Calculated properties

formula, symmetry, case, theory, remark, energy of substitution [eV]
Pb7S3Se3Te, P1, "Bi substituting for Pb (site 2 of 7), 1 in 14", r2SCAN+SOC, doubtful: it includes the strain energy of another functional's geometry, 0.90
SiO2, P1, "Se_O defect (site 8 of 8), 1/40 substitution", DFT-PBEsol, -, 4.29
Sc3MnAl3Si2, P31m, "Sn_Si defect, 1/6 substitution", PET-OMat-S (machine-learned potential), not the ground state, 0.86
SnGe5, P6_3mc, "P_Ge defect (site 4 of 5), 1/40 substitution", DFT-PBEsol, doubtful, 0.42